Simulation summary

Ca2MgN2 in C2/m, no. 12 by HSE06 → theoretical Eg^dir 1.070 eV
NiRh5 in P-6m2, no. 187 by r2SCAN → density 11.87 g/cm^3, ⟨dNN⟩ 2.620 Å, unit-cell edge length a 2.684 Å, lattice parameter c 12.86 Å, average Rh-site bond length (12 nearest neighbors) 2.673 Å
SrAl3Si in I4mm, no. 107 by PET-MAD-S 1.6 (machine-learned potential) → Hill shear modulus 30.99 GPa, aggregate Young's modulus Y (VRH) 79.73 GPa, c11 84.89 GPa, c12 46.28 GPa, c13 47.68 GPa, c33 112.3 GPa
Sc6Sb2PS3 in C2/m, no. 12, on the lattice of Sc6As2PS3 by r²SCAN+SOC → average DOS within approximately ±0.4 eV of the Fermi level 0.380 states/eV per atom